K2Zr(PO4)2 (space group P-3) was studied in r2SCAN+rVV10, where its compression modulus equals 45 GPa.
Th4AsP2 (space group No. 122) was studied in r²SCAN, where its enthalpy of formation equals -1.25 eV atom⁻¹.
Within r²SCAN, Ca2Pd6Ge (space group No. 225) is found to have an enthalpy of formation of -0.69 eV atom⁻¹.
Within r2SCAN+U+rVV10, FeBrCl2 (space group No. 15) is found to have a largest atomic magnetic moment of 3.97 μ_B, a μ_0M_s of 0.00 T and an energetic preference for ferromagnetism over the lowest-lying alternative ordering of -129 meV per magnetic atom.
Within r2SCAN+U, NiGaVO5 (space group No. 15) is found to have a total magnetic moment per atom of 0.00 μB per atom.
Ba3TeF4 (space group No. 123) was studied in r2SCAN+rVV10, where its atomic volume equals 23.8 Å³/atom.
Within r2SCAN+rVV10, boron subphosphide (B6P) (space group No. 166) is found to have an atomic volume of 8.7 Å³/atom.
Within r²SCAN, Co3Be2Si (space group P-3m1) is found to have a mass density of 6.80 g/cm^3, an E_hull (compound itself excluded from the hull) of 11 meV/atom, a cohesive energy per atom of 4.83 eV atom⁻¹ and a total density of states (TDOS) at E_F of 0.24 per eV per atom.
FeBe3 (space group No. 221) (double counting: fixed, kelvin: 600) was studied in PBEsol+DMFT at 600 K with a fixed double counting, paramagnetic, where its band gap of the paramagnetic state from DMFT equals 0.0 eV, its m*/m_DFT from DMFT equals 2.6, its Sommerfeld coefficient γ per formula unit from DMFT equals 26.5 mJ/(mol K²), its largest PM-state long-lived site magnetic moment along one axis calculated with DMFT equals 0.9 μ_B and its max. local √⟨m_z²⟩ (DMFT) equals 1.71 μ_B.
Within r²SCAN, LuY2Mg3Cu3 (space group No. 38) is found to have a mass density of 5.44 g/cm^3, an E_hull (compound itself excluded from the hull) of 9 meV/atom, a cohesive energy per atom of 3.46 eV atom⁻¹ and a total density of states (TDOS) at E_F of 0.76 per eV per atom.
Within r2SCAN+rVV10, KAgPdBr6 (space group No. 4) is found to have an enthalpy of formation of -0.71 eV atom⁻¹.
Within GGA-PBE, ZrTaB4 (space group No. 191) is found to have an enthalpy of formation of -0.86 eV atom⁻¹.
ArCsZnCl3 (space group No. 9) was studied in r²SCAN, where its enthalpy of formation equals -1.49 eV atom⁻¹.
Cu2Be3Se4 (space group No. 115) was studied in r²SCAN, where its mass density equals 5.16 g/cm^3, its E_hull (compound itself excluded from the hull) equals 107 meV/atom and its cohesive energy per atom equals 3.83 eV atom⁻¹.
Within r2SCAN+rVV10, ThMn2Si2 (space group I4/mmm) is found to have an enthalpy of formation of -0.65 eV atom⁻¹.
Within HSE, Ta2Mo2O11 (space group No. 166) is found to have a theoretical direct gap E_g^dir of 4.04 eV.
Within r2SCAN+U, Cr3O5 (space group No. 2) is found to have an enthalpy of formation of -2.22 eV atom⁻¹.
Within r2SCAN+rVV10, Se4SCl2 (space group C2) is found to have a mass density of 3.67 g/cm^3, an E_hull (compound itself excluded from the hull) of 53 meV/atom and a cohesive energy per atom of 2.50 eV atom⁻¹.
Within PBEsol+DMFT at 600 K, CrBO3 (space group R-3c) (double counting: following, kelvin: 600) is found to have a DMFT magnetic-ion character of the band-edge states (lesser of the two edge values, 0 if there is no gap or a broad band defines it) of 78 %.
Rb2NiMnCl6 (space group No. 123) was studied in r2SCAN+U+rVV10, where its enthalpy of formation equals -1.73 eV atom⁻¹.
Within r²SCAN, Y3Co2In4 (space group P-6) is found to have an enthalpy of formation of -0.42 eV atom⁻¹.
BaB2O3F2 (space group No. 4) was studied in r²SCAN, where its electronic part of the relative permittivity at the r²SCAN level equals 2.69.
Within r²SCAN, TiMo3Mn2B4 (space group No. 38) is found to have a largest atomic magnetic moment of 2.64 μ_B, a μ_0M_s of 0.00 T, an absolute value of the spin polarization at E_F of 0.0 % and an energetic preference for ferromagnetism over the lowest-lying alternative ordering of -5 meV per magnetic atom.
Within r2SCANh, Cr2F9 (space group P1) is found to have a largest atomic magnetic moment of 1.46 μ_B and a μ_0M_s of 0.25 T.